Computed values

In4SnS4 (Pa-3) was studied in HSEsol, where its theoretical bandgap energy equals 2.0 eV. GeIr3La2Si4 (P-4m2) (P = 1.5 GPa) was studied in PBEsol, where its D(E) averaged from about 0.2 eV below to about 0.2 eV above EF equals 0.553 states/eV per atom. BeZnSeTe (P2221) was studied in r2SCAN, where its energy difference ΔE with respect to the Pmm2 ordered configuration equals -1.207 meV/atom. Within HSE12, Tl2Ni3Se4 (Fmmm) (+2.4% shear strain between [010] and [100]) is found to have a theoretical bandgap energy of 1.2 eV. Within mBEEF, ClFNa (I4/mmm) is found to have a hole effective mass mh* harmonically averaged over directions of 1.911 m_e. Within RPA@PBEsol, CdCoNi2 (P4/mmm) (remark: doubtful: it includes the strain energy of another functional's geometry) is found to have a formation energy of 0.1 eV atom⁻¹. C2H2N2Se (Pnma) was studied in rVV10, where its theoretical bandgap energy equals 1.4 eV. F5SrY (P4/mmm) (with the lattice vectors of SrLaF5) was studied in PBEsol, where its mean NN distance equals 2.456 Å and its mean distance d_avg of the 8 nearest atoms from the Y site equals 2.348 Å. Within HSE06, Pr3Sn (Pm-3m) is found to have a total magnetic moment per atom of 2.1 Bohr magnetons per atom. BiH6Rb (Pmmm) (P = 2.5 GPa) was studied in r2SCAN+D3(BJ)-ATM, where its volume equals 14 A^3/atom. Within AM05, orthorhombic tridymite (O2Si) (C222_1) (remark: doubtful) is found to have a hole effective mass mh* harmonically averaged over directions of 2.205 m_e. Within PBEsol, HKSe (Cc) (remark: without LO-TO splitting) is found to have a highest-frequency Γ mode without LO–TO splitting of 2297 1/cm. Within r2SCAN, Pt4Rh5 (I4/mmm) (+1.5% strain along [110], no Poisson relaxation) (remark: doubtful) is found to have a strain energy of 3.898 meV/atom. Zr3Pt4As4 (I-42m) was studied in LDA (remark: doubtful: the gap is so narrow that the bands may be inverted), where its electron effective mass equals 0.10 m_e. BaCrNbO6Sr (F-43m) (FM ordering) was studied in WC, where its total magnetic moment per atom equals 0.3 Bohr magnetons per atom. Within r2SCAN, As3Mn4Ru8Sb (Pm-3m) (-2.25% strain along [001], no Poisson relaxation) is found to have a theoretical bandgap energy of 0.0 eV.